Computed values

| formula | space group | case | theory | remark | result |
|---|---|---|---|---|---|
| ordered Ge0.625Si0.375 | #156 | -2.4% strain applied along the [0001] axis | DFT (r2SCAN) | - | calculated smallest direct gap 0.401 eV |
| Co2 Ho3 Si7 | #38 | - | DFT (PBE) | - | energy of formation -0.7 eV per atom |
| ordered W0.5Mo0.5 | #38 | +0.75% strain applied along the [010] axis | EAM (force field) | - | energy relative to the unstrained cell 1.053 meV/atom; uniaxial stress, positive in tension 2.830 GPa |
| Fe3 Sn1 | #194 | ISPIN = 1 | DFT (PBEsol) | doubtful | energy relative to the ferromagnetic start 410.2 meV per Fe atom |
| ZrSiS | P4/nmm | -0.5% biaxial strain in the (001) plane | DFT (LDA) | - | lowest optical phonon at the zone centre (negative if imaginary) 137.3 cm⁻¹ |
| Mg2MnFeO6 | P4/mmm | - | PET-OMat-S (machine-learned potential) | - | shear modulus (Hill average) 68.04 GPa; Young's modulus (Hill average) 177.5 GPa; elastic constant C11 239.9 GPa; elastic constant C12 114.9 GPa; elastic constant C13 90.74 GPa; elastic constant C33 287.8 GPa |
| C7 Si6 Sn1 | #160 | (0001) plane strained biaxially by +1% | PET-OMat-S (machine-learned potential) | - | energy relative to the unstrained cell 3.262 meV/atom; mean in-plane stress, positive in tension 4.576 GPa |
| Ag6 As1 O8 Sb1 | #195 | - | DFT (PBEsol) | - | density of states within about 0.4 eV of the Fermi level 0.368 states/eV per atom |
| NiAs-type manganese monoselenide | - | (0001) plane strained biaxially by +2% | DFT (PBE) | without LO-TO splitting | top optical phonon 188 cm⁻¹ |
| ordered GaP0.25As0.5Sb0.25 | #38 | - | PET-MAD-S 1.6 (machine-learned potential) | - | volume 24 Å³ per atom |
| La2Si2O7 (lanthanum pyrosilicate) | #227 | - | DFT (PBE) | - | mean electron mass 0.34 electron masses |
| F1 N1 Sn1 | #216 | - | DFT (r2SCAN) | - | volume 12 Å³ per atom |
| ordered Hf0.25Ti0.75O2 | #12 | -1.5% strain applied along the [010] axis | DFT (PBEsol) | - | calculated band gap 2.0 eV |
| Ge2 Ru6 Si1 | #174 | (0001) plane strained biaxially by -0.5% | PW91 | - | volume 14 Å³ per atom |
| ordered AgAl0.5Ga0.5S2 | #82 | - | DFT (r2SCAN) | - | energy of formation -0.8 eV per atom |
| As2 O8 Rb1 V1 | #148 | - | PBE+U | - | largest spin moment on one atom 0.000 μB |
| Cu1 Gd1 La1 O4 | #63 | - | DFT (r2SCAN) | - | density of states within about 0.4 eV of the Fermi level 0.115 states/eV per atom; spin polarisation near the Fermi level 2.90 %; largest spin moment on one atom 6.837 μB |
| SnSSe | - | sheet | DFT (PBEsol) | doubtful: it includes the strain energy of another functional's geometry | energy of formation -0.4 eV per atom |
| Sb1 Sc1 Te3 | - | 2D sheet | hybrid DFT (HSE06) | - | ionization potential 5.4 eV |
| KRhIn | F-43m | - | SevenNet-0 (machine-learned potential) | - | lowest optical phonon at the zone centre (negative if imaginary) 103.8 cm⁻¹ |
| ordered Ga0.25Al0.75As | #164 | under biaxial strain of -3.6% in the (11-20) plane, other dimensions fixed | DFT (PBEsol) | - | mean distance to the nearest neighbour 2.553 Å; shortest distance from As to its first shell of neighbours 2.545 Å; longest distance from As to its first shell of neighbours 2.622 Å |
| ordered W0.25Mo0.75Se2 | #25 | (010) plane strained biaxially by +1.5% | r2SCAN+rVV10 | - | calculated smallest direct gap 1.274 eV |
| rock salt titanium(IV) carbide | - | (001) plane strained biaxially by -0.75% | GFN1-xTB (tight binding) | - | energy relative to the unstrained cell 1.728 meV/atom; mean in-plane stress, positive in tension -3.914 GPa |
| As2 Ga1 In2 P1 | #156 | - | RPBE | without LO-TO splitting | top optical phonon 318 cm⁻¹ |
| Al4 Mo1 Nb1 | #22 | - | revTPSS | - | density of states within about 0.2 eV of the Fermi level 0.825 states/eV per atom |
| F6 O4 Pb1 Zr3 | #225 | under 4 GPa pressure | PET-OMAD-S (machine-learned potential) | without LO-TO splitting | top optical phonon 657 cm⁻¹ |
| N2 V1 W1 | #194 | +3.6% strain applied along the [11-20] axis | DFT (PBE) | - | mean transverse strain -0.673 % |
| In1 O3 Sc1 | #161 | (10-10) plane strained biaxially by +0.75% | DFT (PBEsol) | - | volume 12 Å³ per atom |
| Al3 B1 N6 Sc2 | #8 | - | DFT (PBE) | - | volume 11 Å³ per atom |
| Hf1 S4 Sn1 | #164 | - | HSEsol | - | calculated smallest direct gap 2.374 eV |
| Hf2VN3 | P2/m | - | TPSS | - | density of states within about 0.4 eV of the Fermi level 0.352 states/eV per atom; spin polarisation near the Fermi level 14.03 %; largest spin moment on one atom 1.514 μB |
| Al1 H1 O2 | #36 | (010) plane strained biaxially by +0.8% | mBJ | doubtful | hole mass (harmonic mean over directions) 1.422 m_e |